Computed values

compound, symmetry, theory, result
monoclinic ZnInGaSe₂S₂, C2, r2SCAN, elastic constant (C44) 34.9 GPa; elastic constant (C55) 15.6 GPa; elastic constant (C66) 33.3 GPa; elastic constant (C15) -0.4 GPa; elastic constant (C25) 0.1 GPa; elastic constant (C35) 0.9 GPa
cubic dysprosium titanium oxide (Dy₂Ti₂O₇), Fd3̄m, r2SCAN, vibrational free energy (50 K) 63 meV/atom; vibrational free energy (100 K) 60 meV/atom; vibrational free energy (200 K) 49 meV/atom; vibrational free energy (298 K) 30 meV/atom; vibrational free energy (600 K) -65 meV/atom; vibrational free energy (1000 K) -246 meV/atom